At the DFT-PBEsol level, perovskite SrZrO3 with 1 Zn for Sr in 8 formula units (stress-free, space group Pm, pseudocubic axes a ≤ b ≤ c) (remark: the same calculation in r2SCAN+rVV10 missed its lab check; the cell is polar, so this may be a frozen ferroelectric's response; its force constants are noisier than usual) shows a soft-mode wavenumber along a of 95 cm^-1, a wavenumber of the soft transverse optical phonon polarised along b of 194 cm^-1, a soft-mode frequency along the c axis of 200 cm^-1, a proportion of the ionic dielectric response along a arising from the soft phonon of 0.13, a ratio of the soft-mode dielectric strength to the ionic permittivity along b of 0.19 and a fraction of the c-axis ionic permittivity due to the soft mode of 0.18.
At the r2SCAN+rVV10 level, the 8-formula-unit perovskite BaZrO3 cell containing 1 W in place of Zr and 1 vacant Ba site (lowest arrangement found, stress-free, space group R3m, pseudocubic axes a ≤ b ≤ c) (remark: this method missed its lab check) shows a soft-mode wavenumber along a of 120 cm^-1, a wavenumber of the soft transverse optical phonon polarised along b of 120 cm^-1, a soft-mode frequency along the c axis of 120 cm^-1, a proportion of the ionic dielectric response along a arising from the soft phonon of 0.14, a ratio of the soft-mode dielectric strength to the ionic permittivity along b of 0.14 and a fraction of the c-axis ionic permittivity due to the soft mode of 0.14.
At the DFT-PBEsol level, a (110) superlattice of rock-salt MgO and ZnO (2 and 1 cation planes in turn, stress-free, space group Immm, pseudocubic axes a ≤ b) (remark: the same calculation in r2SCAN+rVV10 missed its lab check) shows a soft-mode wavenumber along a of 156 cm^-1, a wavenumber of the soft transverse optical phonon polarised along b of 156 cm^-1, a soft-mode frequency along the c axis of 224 cm^-1, a proportion of the ionic dielectric response along a arising from the soft phonon of 0.17, a ratio of the soft-mode dielectric strength to the ionic permittivity along b of 0.17 and a fraction of the c-axis ionic permittivity due to the soft mode of 0.25.
According to DFT-PBEsol, Ruddlesden-Popper-type Ba4Ti3O10 (stress-free, space group Fmm2, the ideal Ruddlesden-Popper cell's axes a ≤ b) (remark: the same calculation in r2SCAN+rVV10 missed its lab check; the cell is polar, so this may be a frozen ferroelectric's response) has a soft-mode wavenumber along a of 155 cm^-1, a wavenumber of the soft transverse optical phonon polarised along b of 155 cm^-1, a soft-mode frequency along the c axis of 116 cm^-1, a proportion of the ionic dielectric response along a arising from the soft phonon of 0.38, a ratio of the soft-mode dielectric strength to the ionic permittivity along b of 0.38 and a fraction of the c-axis ionic permittivity due to the soft mode of 0.16.